Computed values

BaVO2 (R-3m) | r2SCAN meta-GGA (remark: not the ground state) | lowest optical phonon at the zone centre (negative if imaginary): 119.2 cm⁻¹
fergusonite LuNbO4 (C2/c), +2% biaxial strain parallel to (001), zero out-of-plane strain | PET-MAD-S 1.6 (machine-learned potential) | lowest optical phonon at the zone centre (negative if imaginary): 96.89 cm⁻¹